Calculated properties

the reactant complex of the gas-phase reaction Al(CH3CH(CH3)O)(CH3)2 + B(OH)(OSiH3)2 → Al(OB(OSiH3)2)(CH3)2 + CH3CH(CH3)OH, singlet; second reactant: a molecular model of boron's hydroxyl; surface modeled: silica
functional: ωB97X-D3(BJ)
entropy minus the summed entropies of the isolated reactants, all at 1 bar and 298 K: -219.4 J/(mol K)
length of the additional O-B bond between the two reactants: 1.53 Å
order of the additional oxygen-boron bond between the two reacting species from Mayer analysis: 0.72
Hirshfeld group charge Q of the atoms originating from the first reactant: 0.16 e